DFT results

Within r²SCAN, Sn2CoLa6 (P-62m, no. 189) ((0001) plane strained biaxially by +0.75%) is found to have a volume of 31.1 Å³ per atom.
Within WC, InTi4N2S (P-6m2, no. 187) ((11-20) plane strained biaxially by -1.2%) is found to have a density of states within about 0.2 eV of the Fermi level of 0.526 states/eV per atom.
Within PET-OMat-S (machine-learned potential), Ag6AuZnSc4 (I4mm, no. 107) (remark: without LO-TO splitting) is found to have a top optical phonon of 222 cm⁻¹.
Within PBEsol, RuCo3Ni3 (R3m) (+2.25% biaxial strain in the (0001) plane, other dimensions held) is found to have a net moment of 0.92 μB per atom.
Within HSE06, Zn4SSe3 (Amm2, no. 38) (-1% uniaxial strain parallel to [010]) is found to have a calculated band gap of 2.54 eV.
Ce4Pt3Au (Pmm2) was studied in PBEsol, where its density of states within about 0.2 eV of the Fermi level equals 3.305 states/eV per atom, its spin polarisation near the Fermi level equals 56.96 % and its largest spin moment on one atom equals 0.526 μB.
Zr2Ba2O5 (P4/mmm, no. 123) was studied in LDA, where its lowest optical phonon at the zone centre (negative if imaginary) equals 82.06 cm⁻¹.
AlB5N6 (P3m1) (at 3 GPa) was studied in GFN1-xTB (tight binding), where its calculated smallest direct gap equals 0.907 eV.